Calculated properties

At the r²SCAN ΔSCF on r²SCAN+rVV10 geometries level, a Cl atom (bonded to Al) of intact adsorbed AlCl3 on amorphous HfO2 with a surface fluorine density of 6.7 nm⁻² (surface coverage 0.84 nm⁻²) (remark: not checked against measurements; one small patch, and a learned potential made the glass; the surface is metastable, as it has a lower form) shows a Cl 2p3/2 BE shift (reference: Cl attached to Al in AlCl3 vapor) of -0.82 eV, an initial-state component of the Cl 2p3/2 binding energy shift with respect to Cl bound to Al in gaseous AlCl3 of 0.14 eV and a screening contribution to the Cl 2p3/2 binding energy shift with respect to Cl bound to Al in gaseous AlCl3 of -0.96 eV.